Computed values

Crystal; Case; Method; Remark; Shortest bond from adsorbate Hf to surface Al [Å]
HfCl4 on the bare RuAl(110) surface; molecularly adsorbed at 1.00 per nm²; rev-vdW-DF2; at best metastable, as a reacted form is lower in r2SCAN+rVV10; 2.58